First-principles data

ZrBeSi (P63/mmc)
functional: r2SCAN
shear modulus G: 123 GPa
Young's modulus: 288 GPa

BeGeP2 (Pna21)
functional: r2SCAN
shear modulus G: 70 GPa
Young's modulus: 168 GPa

fluorite-type PtAl2 (Fm-3m)
functional: r2SCAN
shear modulus G: 44 GPa
Young's modulus: 121 GPa

Co13Al11 (P4/mmm)
functional: r2SCAN
shear modulus G: 118 GPa
Young's modulus: 291 GPa

Rb2FeGeO4 (I-4)
functional: r²SCAN+U
shear modulus G: 29 GPa
Young's modulus: 74 GPa

Fe5Ti2WO12 (P1)
functional: r²SCAN+U
shear modulus G: 67 GPa
Young's modulus: 179 GPa

OsTe3 (Pnnm)
functional: r²SCAN+rVV10
shear modulus G: 36 GPa
Young's modulus: 93 GPa

Bi4Cr3RhO12 (R3)
functional: r²SCAN+U
shear modulus G: 70 GPa
Young's modulus: 180 GPa

MgVO2 (P4mm)
functional: r²SCAN+U
shear modulus G: 113 GPa
Young's modulus: 279 GPa

Cu3ZnO4 (P-43n)
functional: r²SCAN+U
shear modulus G: 52 GPa
Young's modulus: 142 GPa

HgPtO2 (C2/m)
functional: r²SCAN+rVV10
shear modulus G: 24 GPa
Young's modulus: 66 GPa

Fe2O3 (C2/m)
functional: r²SCAN+U
shear modulus G: 66 GPa
Young's modulus: 175 GPa
experiment: Fe2O3 (hematite, R-3c): Young's modulus = 200 GPa (approximate); Fe2O3 (trigonal, R-3c): shear modulus = 93 GPa (polycrystal, 293 K, isotropic average from single-crystal data)

La2BeO4 (Pnma)
functional: r2SCAN
shear modulus G: 46 GPa
Young's modulus: 120 GPa

CaNd3Te4 (Cmmm)
functional: r2SCAN
shear modulus G: 26 GPa
Young's modulus: 69 GPa

CuHgZn (Imma)
functional: r²SCAN+rVV10
shear modulus G: 42 GPa
Young's modulus: 113 GPa

ZnWMoN4 (R3m)
functional: r2SCAN
shear modulus G: 147 GPa
Young's modulus: 380 GPa